DFT results

- wurtzite GaN with 16.7% B on the cation sublattice, (0001) film at -1% biaxial strain, one quasi-random Ga40B8N48 cell: r2SCAN+rVV10 volume per cation 20.26 Å^3, c/a ratio 1.666, mean dimensionless internal parameter, u 0.3764, mean biaxial stress (tension positive) -5.2 GPa
- polar orthorhombic (Pca21) ZrO₂ with Sc on 6.25% of the cation sites and compensating vacancies on 1.56% of the O sites, clamped to the polar phase's (111) plane at -1% biaxial strain, in its own lowest orientation, one quasi-random Zr30Sc2O63 cell: r2SCAN+rVV10 volume per cation 33.53 Å^3, mean biaxial stress (tension positive) -3.6 GPa
- ZrO₂ in the tetragonal P42/nmc phase with 6.25% yttrium and 6.25% niobium substitution on the cation sublattice, stress-free, one quasi-random Zr28Y2Nb2O64 cell: r2SCAN+rVV10 volume per cation 33.77 Å^3
- lutetium- and tantalum-codoped HfO₂, space group Pbcn (No. 60), cation-site fractions 12.5% Lu and 12.5% Ta, stress-free, one quasi-random Hf24Lu4Ta4O64 cell: r2SCAN+rVV10 volume per cation 36.57 Å^3
- Pca2₁ Hf₀.₅Zr₀.₅O₂, (001) film at 0% biaxial strain, one quasi-random Hf16Zr16O64 cell, uniform polarization reversal with the polar and spacer layers swapping roles: r2SCAN+rVV10 transition-state volume per cation 33.58 Å^3, calculated band-gap energy (at the transition state) 4.9 eV
- wurtzite AlN with Yb on 4.17% of the cation sites, stress-free, one quasi-random Al46Yb2N48 cell, lowest unconstrained path found for polarization reversal in 48 formula units: r2SCAN+rVV10 (remark: 4f levels left out) transition-state volume per cation 21.62 Å^3, c/a at the transition state 1.614, calculated band-gap energy (at the transition state) 4.2 eV
- polar orthorhombic (Pca21) Hf₀.₅Zr₀.₅O₂ with Ba on 3.12% of the cation sites and compensating vacancies on 1.56% of the O sites, (111) film at -2% biaxial strain, one quasi-random Zr16Hf15BaO63 cell: r2SCAN+rVV10 volume per cation 33.01 Å^3, average polar anion displacement relative to the fluorite structure 0.305 angstrom, mean biaxial stress (tension positive) -8.3 GPa
- rock salt-type GaN:Sc (8.33% of cations), stress-free, one quasi-random Ga44Sc4N48 cell: r2SCAN+rVV10 volume per cation 19.01 Å^3